Within rev-vdW-DF2, the reaction Ru(OH)F4* → RuOF4* + H* on Ru(0001) (remark: this method missed its lab check) is found to have a reaction barrier measured from the adsorbed reactant of 0.91 eV.
decomposition of adsorbed Mo(CH2CHCH2)4 to adsorbed Mo(CH2CHCH2)3 and adsorbed CH2CHCH2 on the Mo(110) surface was studied in rev-vdW-DF2 (remark: this method missed its lab check), where its reaction barrier measured from the adsorbed reactant equals 0.66 eV and its apparent activation energy relative to the gas-phase reactant equals -1.75 eV.